Simulation summary

Ru2Al3 in I4/mmm, Sc migration by the vacancy mechanism, on Al's site, paired with a vacancy of Al
functional: r2SCAN meta-GGA
Bader charge of Sc in the lowest-energy configuration: 1.46 e
magnetic moment of Sc in the lowest-energy state: 0 μ_B
ground-state relaxation volume: -0.3 Å^3
nearest scandium-ruthenium separation in the lowest-energy state: 2.58 Å
nearest scandium-aluminum separation in the lowest-energy state: 2.74 Å

TaN in P-62m, Sc on Ta's site, the lowest of the inequivalent sites
functional: r2SCAN meta-GGA
Sc Bader charge: 1.72 e
magnetic moment on the Sc atom: 0 μ_B
relaxation volume: 0.7 Å^3
d_min(Sc-N): 2.20 Å

amorphous BN (sp²-bonded) containing one interstitial Sc atom, in the +1 charge state, mean over the most stable site of each cell
functional: r2SCAN meta-GGA
remark: the glass is a bond-switching model; the guest binds to a flaw of the glass in some cells; an electronic state is unsure
q_Bader(Sc): 1.95 e
net spin magnetization: 0.0 μ_B